DFT results

Task: estimate the vdW-DF-cx result for CuHg2BSeS3 (P1, #1) (remark: doubtful: it includes the strain energy of another functional's geometry).
Answer: mixing energy relative to CuHg2BS4 and CuHg2BSe4 in the I-4 structure -1.251 meV/atom

Q: What does r2SCAN give for CuHg2BSe3S (P1, #1)?
A: The mixing energy relative to CuHg2BS4 and CuHg2BSe4 in the I-4 structure is -0.243 meV/atom.